Q: What does rev-vdW-DF2 give for O3 adsorption on the pristine WC(0001) slab with W termination (coverage 1.14 per nm², reacted: split into 3 × O (on W), 2 O-O bonds opened)?
A: The shortest O(adsorbate)-W(surface) bond length is 2.05 Å.